PBEsol ΔSCF on r2SCAN+rVV10 geometries gives a surface Ga atom (bonded to 5 O, and to Cl of the adsorbate; 1.8 Å below the adsorbate-free surface's top heavy atom) beside intact adsorbed MoO2Cl2 on InGaZnO4 (amorphous, 6.9 surface OH per nm²) (coverage 0.86 per nm²) (remark: its lab check passed, but had no case like this; one small patch, and a learned potential made the glass; the surface is metastable, as it has a lower form; partly dissociated, with a bond stretched by over 18%; at best metastable, as a reacted form is lower; a bond of the surface opens) a Ga 2p3/2 binding energy shift relative to the substrate peak of 0.70 eV.